[Eliashberg theory (on r2SCAN's linear response, with PBEsol's spin-orbit correction)] ScZrOs2 (#225): Sommerfeld coefficient γ in r2SCAN, with any correction for spin-orbit coupling = 7.34 mJ/(mol K²), superconducting temperature by anisotropic Eliashberg theory in r2SCAN, with any correction for spin-orbit coupling = 0.0 K, electron-phonon coupling λ = 0.28, superconducting temperature by isotropic Eliashberg theory in r2SCAN, with any correction for spin-orbit coupling = 0.0 K, product of λ and the phonons' mean square energy in r2SCAN, with any correction for spin-orbit coupling = 125 meV², logarithmic mean energy of the phonons that couple = 18.2 meV
[r2SCAN with the coupling to phonons] Mg2In7 (#162): Sommerfeld coefficient γ in r2SCAN, with any correction for spin-orbit coupling = 15.44 mJ/(mol K²)
[Eliashberg theory (on r2SCAN's linear response, with PBEsol's spin-orbit correction)] SrSn3 (#166): Sommerfeld coefficient γ in r2SCAN, with any correction for spin-orbit coupling = 6.69 mJ/(mol K²), superconducting temperature by anisotropic Eliashberg theory in r2SCAN, with any correction for spin-orbit coupling = 2.5 K, electron-phonon coupling λ = 0.74, superconducting temperature by isotropic Eliashberg theory = 2.5 K, spread of the superconducting gap over the Fermi surface in r2SCAN, with any correction for spin-orbit coupling = 23 %, London penetration depth without defects in r2SCAN, with any correction for spin-orbit coupling = 83 nm
[r2SCAN with the coupling to phonons] Zr2Nb2C3 (#166), spin-orbit: if heavy: Sommerfeld coefficient γ in r2SCAN, with any correction for spin-orbit coupling = 5.27 mJ/(mol K²)
[Eliashberg theory (on r2SCAN's linear response, with PBEsol's spin-orbit correction)] HfTaN (#129): Sommerfeld coefficient γ in r2SCAN, with any correction for spin-orbit coupling = 5.12 mJ/(mol K²), superconducting temperature by anisotropic Eliashberg theory in r2SCAN, with any correction for spin-orbit coupling = 5.5 K, electron-phonon coupling λ = 0.65, superconducting temperature by isotropic Eliashberg theory in r2SCAN, with any correction for spin-orbit coupling = 4.1 K, spread of the superconducting gap over the Fermi surface in r2SCAN, with any correction for spin-orbit coupling = 96 %, London penetration depth without defects in r2SCAN, with any correction for spin-orbit coupling = 53 nm
[Eliashberg theory (on r2SCAN's linear response, with PBEsol's spin-orbit correction)] HfTe3 (P21/m): Sommerfeld coefficient γ in r2SCAN, with any correction for spin-orbit coupling = 5.09 mJ/(mol K²), superconducting temperature by anisotropic Eliashberg theory in r2SCAN, with any correction for spin-orbit coupling = 3.8 K, electron-phonon coupling λ = 0.60, superconducting temperature by isotropic Eliashberg theory = 1.6 K, London penetration depth without defects in r2SCAN, with any correction for spin-orbit coupling = 83 nm, coherence length without defects in r2SCAN, with any correction for spin-orbit coupling = 292 nm
[Eliashberg theory (on r2SCAN's linear response, with PBEsol's spin-orbit correction)] BaPt2Sn2 (#11): Sommerfeld coefficient γ in r2SCAN, with any correction for spin-orbit coupling = 7.09 mJ/(mol K²), superconducting temperature by anisotropic Eliashberg theory in r2SCAN, with any correction for spin-orbit coupling = 0.3 K, electron-phonon coupling λ in r2SCAN, with any correction for spin-orbit coupling = 0.43, superconducting temperature by isotropic Eliashberg theory in r2SCAN, with any correction for spin-orbit coupling = 0.2 K, London penetration depth without defects in r2SCAN, with any correction for spin-orbit coupling = 67 nm, coherence length without defects in r2SCAN, with any correction for spin-orbit coupling = 2096 nm
[r2SCAN with the coupling to phonons] Ti5O (C2/c): Sommerfeld coefficient γ in r2SCAN, with any correction for spin-orbit coupling = 13.06 mJ/(mol K²)
[Eliashberg theory (on r2SCAN's linear response, with PBEsol's spin-orbit correction)] Y2RuOs3 (P63/mmc): Sommerfeld coefficient γ in r2SCAN, with any correction for spin-orbit coupling = 30.16 mJ/(mol K²), superconducting temperature by anisotropic Eliashberg theory in r2SCAN, with any correction for spin-orbit coupling = 10.6 K, electron-phonon coupling λ in r2SCAN, with any correction for spin-orbit coupling = 1.06, superconducting temperature by isotropic Eliashberg theory in r2SCAN, with any correction for spin-orbit coupling = 9.8 K, spread of the superconducting gap over the Fermi surface in r2SCAN, with any correction for spin-orbit coupling = 38 %, London penetration depth without defects in r2SCAN, with any correction for spin-orbit coupling = 82 nm
[r2SCAN with the coupling to phonons] La2Ga2Se (#166): Sommerfeld coefficient γ in r2SCAN, with any correction for spin-orbit coupling = 5.40 mJ/(mol K²)
[Eliashberg theory (on r2SCAN's linear response, with PBEsol's spin-orbit correction)] Sc5GeTe4 (#87): Sommerfeld coefficient γ in r2SCAN, with any correction for spin-orbit coupling = 21.53 mJ/(mol K²), superconducting temperature by anisotropic Eliashberg theory in r2SCAN, with any correction for spin-orbit coupling = 0.1 K, electron-phonon coupling λ in r2SCAN, with any correction for spin-orbit coupling = 0.34, superconducting temperature by isotropic Eliashberg theory in r2SCAN, with any correction for spin-orbit coupling = 0.0 K, product of λ and the phonons' mean square energy = 115 meV², logarithmic mean energy of the phonons that couple in r2SCAN, with any correction for spin-orbit coupling = 15.1 meV
[r2SCAN with the coupling to phonons] Sc3AlN2 (#194): Sommerfeld coefficient γ in r2SCAN, with any correction for spin-orbit coupling = 7.48 mJ/(mol K²)
[r2SCAN with the coupling to phonons] Ti2InN MAX phase, spin-orbit: if heavy: Sommerfeld coefficient γ in r2SCAN, with any correction for spin-orbit coupling = 7.31 mJ/(mol K²)
[r2SCAN with the coupling to phonons] Sc4SiSe3 (#139): Sommerfeld coefficient γ in r2SCAN, with any correction for spin-orbit coupling = 9.90 mJ/(mol K²)
[r2SCAN with the coupling to phonons] La2Pd6Zn (#164): Sommerfeld coefficient γ in r2SCAN, with any correction for spin-orbit coupling = 6.38 mJ/(mol K²)
[r2SCAN with the coupling to phonons] La2Ni3ZnSi4 (P-4m2): Sommerfeld coefficient γ in r2SCAN, with any correction for spin-orbit coupling = 12.59 mJ/(mol K²)
[r2SCAN with the coupling to phonons] Sc4ZnS2 (#63): Sommerfeld coefficient γ in r2SCAN, with any correction for spin-orbit coupling = 19.66 mJ/(mol K²)
[r2SCAN with the coupling to phonons] Ti4BN2 (#63), spin-orbit: if heavy: Sommerfeld coefficient γ in r2SCAN, with any correction for spin-orbit coupling = 9.57 mJ/(mol K²)
[r2SCAN with the coupling to phonons] Sc5Si3 (#193): Sommerfeld coefficient γ in r2SCAN, with any correction for spin-orbit coupling = 14.93 mJ/(mol K²)
[Eliashberg theory (on r2SCAN's linear response, with PBEsol's spin-orbit correction)] ZrNbHgC (#164): Sommerfeld coefficient γ in r2SCAN, with any correction for spin-orbit coupling = 4.00 mJ/(mol K²), superconducting temperature by anisotropic Eliashberg theory in r2SCAN, with any correction for spin-orbit coupling = 0.0 K, electron-phonon coupling λ = 0.29, superconducting temperature by isotropic Eliashberg theory in r2SCAN, with any correction for spin-orbit coupling = 0.0 K, product of λ and the phonons' mean square energy in r2SCAN, with any correction for spin-orbit coupling = 231 meV², logarithmic mean energy of the phonons that couple = 16.1 meV
[r2SCAN with the coupling to phonons] trigonal dititanium carbide (#166), spin-orbit: if heavy: Sommerfeld coefficient γ in r2SCAN, with any correction for spin-orbit coupling = 6.69 mJ/(mol K²)
[Eliashberg theory (on r2SCAN's linear response, with PBEsol's spin-orbit correction)] B2 IrAl (Pm-3m): Sommerfeld coefficient γ in r2SCAN, with any correction for spin-orbit coupling = 0.95 mJ/(mol K²), superconducting temperature by anisotropic Eliashberg theory in r2SCAN, with any correction for spin-orbit coupling = 0.0 K, electron-phonon coupling λ = 0.10, superconducting temperature by isotropic Eliashberg theory = 0.0 K, product of λ and the phonons' mean square energy in r2SCAN, with any correction for spin-orbit coupling = 49 meV², logarithmic mean energy of the phonons that couple in r2SCAN, with any correction for spin-orbit coupling = 14.9 meV
[r2SCAN with the coupling to phonons] Sc2RuIn (#225), spin-orbit: if heavy: Sommerfeld coefficient γ in r2SCAN, with any correction for spin-orbit coupling = 6.63 mJ/(mol K²)
[Eliashberg theory (on r2SCAN's linear response, with PBEsol's spin-orbit correction)] Th2Sb3Se (#99): Sommerfeld coefficient γ in r2SCAN, with any correction for spin-orbit coupling = 4.04 mJ/(mol K²), superconducting temperature by anisotropic Eliashberg theory in r2SCAN, with any correction for spin-orbit coupling = 0.0 K, electron-phonon coupling λ = 0.25, superconducting temperature by isotropic Eliashberg theory = 0.0 K, product of λ and the phonons' mean square energy in r2SCAN, with any correction for spin-orbit coupling = 45 meV², logarithmic mean energy of the phonons that couple in r2SCAN, with any correction for spin-orbit coupling = 11.9 meV